Calculated properties

[optB86b-vdW] monolayer ZrS2 on a polar monolayer of α-In2Se3-type In2Te3, 2×2 on √3×√3 cells, rotated by 30°, the polar layer strained to fit, as the polar layer's dipole switches from away from ZrS2 to toward it (remark: not checked against measurements; rough, as the gap is nearly or fully closed): change in electrostatic potential difference (top vacuum minus bottom vacuum) = 1.116 V, atom-averaged electrostatic potential shift, ZrS₂ minus polar layer = 0.276 V